Computed values

Compound	Symmetry	Case	Functional	Remark	Lattice thermal conductivity suppression (1 − κL/κL,0) at room temperature [%]	Thermal resistivity increment ΔW (300 K) [m K/kW]
AlN	-	Al-site Bi, charge state +2, free-carrier scattering neglected, defect concentration 1 × 10²⁰ cm⁻³, directionally averaged	PBEsol (partly with r2SCAN force constants) + T-matrix and Boltzmann transport	the same calculation in r2SCAN missed its lab check on dopants that give free carriers; the defect's scattering is probably a little low; from a small supercell, whose images affect the defect strongly	69	7.1
3C-SiC	-	Ag substitutional on C (AgC), 1E20 defects/cc, defect charge +3, free-carrier scattering off	HSE06 (partly with r2SCAN force constants) + T-matrix and Boltzmann transport	the same calculation in r2SCAN missed its lab check on dopants that give free carriers; the defect's scattering is probably a little low; from a small supercell, whose images affect the defect strongly	68	3.9
ZnInGaO4	R3m, #160	Mg substitutional on In (MgIn), ordered structure, charge state -1, phonon-carrier scattering neglected, defect concentration 1×10²⁰ cm⁻³, directionally averaged	r2SCAN + T-matrix and Boltzmann transport	this method missed its lab check on dopants that give free carriers; the defect's scattering is probably a little low; the real, disordered material conducts heat much less well; probably a little high, from the phonon mesh	8.0	3.5
monoclinic HfO2	P2_1/c, #14	H substitutional on O (HO), 3-fold O site, q = -1, H relaxed off-site, 1e20 cm⁻³ defects, no phonon-carrier scattering, isotropic average	r2SCAN + T-matrix and Boltzmann transport	this method missed its lab check on dopants that give free carriers; the defect's scattering is probably a little low; the change in the bonds probably reaches beyond the atoms calculated; the host's anharmonic force constants fit less well than usual	23	24
zinc-blende InAs	F-43m	Si on In's site, charge +1, no free-carrier scattering, 1e20 defects/cm³	PBEsol (partly with r2SCAN force constants) + T-matrix and Boltzmann transport	the same calculation in r2SCAN missed its lab check on dopants that give free carriers; the defect's scattering is probably a little low; the host's gap nearly or wholly closes in this functional	28	19
ZnO	-	Ta substitutional on Zn (TaZn), q = +3, defect density 1×10²⁰ cm⁻³, without phonon-carrier scattering, orientational average	PBEsol (partly with r2SCAN force constants) + T-matrix and Boltzmann transport	the same calculation in r2SCAN missed its lab check on dopants that give free carriers; the defect's scattering is probably a little low	58	30
diamond cubic Si	Fd-3m	Rh on Si's site, charge +1, no free-carrier scattering, 1e20 defects/cm³	HSE06 (partly with r2SCAN force constants) + T-matrix and Boltzmann transport	the same calculation in r2SCAN missed its lab check on dopants that give free carriers; from a small supercell, whose images affect the defect strongly	54	6.8
InP	-	H substitutional on P (HP), defect charge +2, H in a relaxed off-site position, scattering by free carriers excluded, 1e20 defects per cm³	r2SCAN + T-matrix and Boltzmann transport	this method missed its lab check on dopants that give free carriers; the defect's scattering is probably a little low	76	50